Simulation summary

| Formula | Symmetry | observed | Functional | Result |
|---|---|---|---|---|
| NiAs-type TiAs | P63/mmc | - | r²SCAN | theoretical density 5.78 g/cm^3; energy relative to the most stable decomposition products 7 meV atom⁻¹; atomization energy per atom 4.83 eV/atom; Fermi-level density of states 0.80 per eV per atom |
| Ca4BiO6 | R3 | - | r2SCAN+rVV10 | theoretical density 4.82 g/cm^3; energy relative to the most stable decomposition products 182 meV atom⁻¹; atomization energy per atom 5.15 eV/atom |
| Cu$_8$Ir$_4$Te$_7$I$_8$ | P3m1 | - | r²SCAN | theoretical density 6.92 g/cm^3; energy relative to the most stable decomposition products 110 meV atom⁻¹; atomization energy per atom 3.32 eV/atom; Fermi-level density of states 0.24 per eV per atom |
| CsV$_7$O$_{16}$ | P$\bar{4}$ | - | r²SCAN | theoretical density 3.67 g/cm^3; energy relative to the most stable decomposition products 46 meV atom⁻¹; atomization energy per atom 5.83 eV/atom; Fermi-level density of states 0.20 per eV per atom |
| NbWO5 | P2/m | - | r2SCAN+U | theoretical density 6.21 g/cm^3; energy relative to the most stable decomposition products 35 meV atom⁻¹; Fermi-level density of states 0.09 per eV per atom |
| CsSi (cesium monosilicide) | C2/c | - | r2SCAN+rVV10 | theoretical density 3.49 g/cm^3; energy relative to the most stable decomposition products 10 meV atom⁻¹; atomization energy per atom 2.98 eV/atom |
| Ag$_2$BiO$_4$ | P2/m | - | r²SCAN | theoretical density 6.97 g/cm^3; energy relative to the most stable decomposition products 85 meV atom⁻¹; atomization energy per atom 3.24 eV/atom; Fermi-level density of states 0.09 per eV per atom |
| Zn$_4$PS$_2$Br | I$\bar{4}$2m | - | r²SCAN | theoretical density 4.27 g/cm^3; energy relative to the most stable decomposition products 20 meV atom⁻¹; atomization energy per atom 2.81 eV/atom |
| CdSiP$_2$ (cadmium silicon phosphide) | Pna2$_1$ | CdSiP2 (chalcopyrite, I-42d): density = 4 g/cm³ | r²SCAN | theoretical density 3.95 g/cm^3; energy relative to the most stable decomposition products -111 meV atom⁻¹; atomization energy per atom 3.42 eV/atom |
| Ca$_4$Bi$_2$O$_9$ | P$\bar{3}$c1 | - | r²SCAN | theoretical density 5.53 g/cm^3; energy relative to the most stable decomposition products 7 meV atom⁻¹; atomization energy per atom 4.82 eV/atom |
| CrSn$_3$Ge$_3$Te$_7$ | R3 | - | r²SCAN | theoretical density 6.24 g/cm^3; energy relative to the most stable decomposition products 106 meV atom⁻¹; atomization energy per atom 3.04 eV/atom; Fermi-level density of states 0.25 per eV per atom |
| Li4CoFe3O8 | Pmma | - | r2SCAN+U | theoretical density 4.37 g/cm^3; energy relative to the most stable decomposition products 62 meV atom⁻¹ |